First-principles data

| formula | system | functional | remark | zero-point correction to the activation barrier from the adsorbed state [eV] | ZPE(TS) − ZPE(separated reactants) [eV] |
|---|---|---|---|---|---|
| silicon (100)-(2×1) with a single hydrogen on each dimer atom | etch step (*Si)SiF3 + HF(g) + HF(g) → *SiH + HF(g) + SiF4(g) (HF breaking the last Si-Si back bond, with a second HF as the proton's relay; once the site has reacted with 2 HF), 1.18 nm² slab cell | r²SCAN+rVV10 | the relay never takes the proton | -0.14 | 0.01 |